DFT results

Compound & Symmetry & System & experiment & Method & Result \\
\hline
triclinic GeLi$_{2}$O$_{5}$Ti & P$\bar{1}$, #2 & - & - & r²SCAN & shear modulus 71.6 GPa; Young modulus 174 GPa \\
Ba2Si5N8 & R3m & - & - & r²SCAN & shear modulus 73 GPa; Young modulus 186 GPa \\
NbW9 & P4/mmm & - & - & r²SCAN & shear modulus 146 GPa; Young modulus 378 GPa \\
rhombohedral Au$_{3}$Ba$_{4}$CsSb$_{2}$ & R3m, #160 & - & - & r²SCAN+rVV10 & shear modulus 15 GPa; Young modulus 40 GPa \\
LaPd2As2 & I4/mmm & - & - & r²SCAN & shear modulus 41 GPa; Young modulus 109 GPa \\
EuSi2 & P-3m1 & - & - & r²SCAN & shear modulus 39 GPa; Young modulus 97 GPa \\
orthorhombic SiTh & Cmcm, #63 & - & - & r²SCAN & shear modulus 31 GPa; Young modulus 85 GPa \\
Ta7W9Mo2 & P-3m1 & - & - & r²SCAN & shear modulus 108 GPa; Young modulus 286 GPa \\
KLaO2 & R-3m & - & - & r²SCAN+rVV10 & shear modulus 40 GPa; Young modulus 102 GPa \\
Gd3Si2H4 & Cmmm & - & - & r²SCAN & shear modulus 60.9 GPa; Young modulus 147 GPa \\
hexagonal B$_{2}$Rh$_{3}$Y & P6/mmm, #191 & no spin & - & r²SCAN & shear modulus 113 GPa; Young modulus 291 GPa \\
tetragonal La$_{3}$Mg & P4/mmm, #123 & - & - & GGA-PBE & shear modulus 18 GPa; Young modulus 44 GPa \\
tetragonal CaGe$_{4}$Ru & I4/mcm, #140 & - & - & r²SCAN & shear modulus 48 GPa; Young modulus 117 GPa \\
hexagonal CrN & P6$_{3}$mc, #186 & no spin & CrN (Fm-3m): Young's modulus 400 GPa (298 K) & GGA-PBE & shear modulus 215 GPa; Young modulus 526 GPa \\
orthorhombic CrO$_{4}$V & Cmmm, #65 & - & - & r²SCAN+U & shear modulus 105 GPa; Young modulus 275 GPa \\
rhombohedral NbO$_{2}$V & R$\bar{3}$m, #166 & no spin & - & r²SCAN & shear modulus 156 GPa; Young modulus 392 GPa \\
BaAg2O4 & P42/mmc & - & - & r²SCAN+rVV10 & shear modulus 25.7 GPa; Young modulus 66.6 GPa \\
tetragonal Mo$_{9}$V & P4/m, #83 & - & - & r²SCAN & shear modulus 118 GPa; Young modulus 308 GPa \\
orthorhombic FeNiSi$_{2}$W$_{2}$ & Cmcm, #63 & no spin & - & r²SCAN & shear modulus 174 GPa; Young modulus 436 GPa \\
tetragonal AuPdSi$_{2}$Zr & I$\bar{4}$m2, #119 & - & - & GGA-PBE & shear modulus 48 GPa; Young modulus 130 GPa \\
hexagonal Al$_{3}$NiPd$_{2}$Sc$_{3}$ & P$\bar{6}$2m, #189 & - & - & r²SCAN & shear modulus 31 GPa; Young modulus 85 GPa \\
tetragonal BaPPd$_{2}$ & P4/nmm, #129 & - & - & r²SCAN & shear modulus 31 GPa; Young modulus 81 GPa \\
C$_{2}$InTi$_{3}$ MAX phase & - & - & - & r²SCAN & shear modulus 122 GPa; Young modulus 292 GPa \\
tetragonal F$_{3}$Sc & I$\bar{4}$, #82 & - & - & r²SCAN & shear modulus 31 GPa; Young modulus 85 GPa \\
cubic B$_{6}$Eu & Pm$\bar{3}$m, #221 & - & - & GGA-PBE & shear modulus 105.5 GPa; Young modulus 257 GPa \\
K2Te & Fm-3m & - & - & r²SCAN+rVV10 & shear modulus 7 GPa; Young modulus 18.2 GPa \\
cubic HfMo$_{2}$Ta & Fm$\bar{3}$m, #225 & - & - & GGA-PBE & shear modulus 52.3 GPa; Young modulus 144 GPa \\
orthorhombic PtSnSr & Pnma, #62 & - & - & r²SCAN & shear modulus 30 GPa; Young modulus 80 GPa \\
spinel MgIn2O4 & Fd-3m & - & - & GGA-PBE & shear modulus 58 GPa; Young modulus 152 GPa \\
monoclinic Be$_{3}$Si$_{3}$Ti$_{4}$ & P2$_{1}$/m, #11 & - & - & r²SCAN & shear modulus 93 GPa; Young modulus 229 GPa \\
tetragonal BiNaO$_{6}$Ti$_{2}$ & P4mm, #99 & - & - & r²SCAN+rVV10 & shear modulus 41 GPa \\
tetragonal CuDyGe$_{2}$Pt & I$\bar{4}$m2, #119 & - & - & GGA-PBE & shear modulus 39 GPa; Young modulus 105 GPa \\